Task: estimate the HSE06 on r²SCAN geometries result for a Zn atom (bonded to 4 O; 3.16 Å from the defect) at an O vacancy (charge 0; the missing O was bonded to 1 Ga and 2 Zn; nearest metals Ga at 1.4 Å, Zn at 1.6 Å, Zn at 2.4 Å, Zn at 3.2 Å and In at 3.5 Å) in reduced-density amorphous InGaZnO4 (ρ = 5.24 g cm⁻³) (remark: such values missed their lab check; a learned potential made the glass).
Answer: quadrupole coupling C_Q of ⁶⁷Zn 38.5 MHz